AuAg<sub>9</sub>In<sub>2</sub> (space group Cmmm, orthorhombic) / PET-OMAD-S (machine-learned potential) / volume 17.3 Å³ per atom
Ca<sub>2</sub>CoAg (space group P4/mmm, tetragonal), -1% biaxial strain in the (001) plane / PBEsol / volume 21.2 Å³ per atom
Sn<sub>2</sub>PtS<sub>4</sub>Se<sub>2</sub> (space group P3m1, trigonal) / PET-OMAD-S+D3(BJ) (machine-learned potential) / volume 19.9 Å³ per atom
ZrNbN2 (space group R-3m) / PBEsol / volume 11.1 Å³ per atom
ZrTaSiGe (space group Pmm2, orthorhombic) / PBE / volume 17.7 Å³ per atom
Mg<sub>2</sub>TiSn<sub>3</sub>O<sub>10</sub> (space group Cm, monoclinic), +1.5% biaxial strain in the (001) plane / LDA / volume 12.6 Å³ per atom
Al<sub>2</sub>AsP (space group P3m1, trigonal), P3m1 order with 17% unlike pairs / PET-OMat-S (machine-learned potential) / volume 22.2 Å³ per atom
Ca<sub>6</sub>ZrO<sub>8</sub> (space group Fm-3m, cubic) / PBE / volume 14.8 Å³ per atom